Simulation summary

- a single Co adatom on Co(0001) with Ti in a quarter of its top layer: RPBE (remark: the added element's arrangement is assumed) distance to the nearest Co atom (at its lowest site) 2.28 Å, height above the clean surface's outermost atom (at its lowest site) 1.46 Å, Bader charge (at its lowest site) -0.10 e, magnitude of its Hirshfeld spin moment (at its lowest site) 2.08 μB